Calculations on orthorhombic BaSbS2I [Cmcm] with DFT-r2SCAN yield a calculated Kane energy of the transition across the least direct gap of 0.00 eV. Calculations on tetragonal YAu2Al2 [I4/mmm] (element: Au) with PBEsol, harmonic yield a lowest optical phonon at Γ (negative if imaginary) by PBEsol of 70 cm⁻¹, a highest phonon at Γ without the LO shift by PBEsol of 318 cm⁻¹, a lowest phonon among the waves that double the cell (negative if imaginary) by PBEsol of 45 cm⁻¹, a most imaginary phonon (negative, or 0 if there is none) by PBEsol of 0 cm⁻¹, a top of the phonon spectrum by PBEsol of 338 cm⁻¹ and a mean phonon frequency by PBEsol of 161 cm⁻¹. With DFT-r2SCAN, we obtain for hexagonal ScTaN2 [P63/mmc] a density of 9.83 g/cm³, a cohesive energy of 7.26 eV/atom and a states at Fermi level of 0.007 per eV per atom. With DFT-r2SCAN, we obtain for tetragonal Tc2BeB2 [P4/mbm] a density of 8.01 g/cm³, a cohesive energy of 6.28 eV/atom and a states at Fermi level of 0.124 per eV per atom.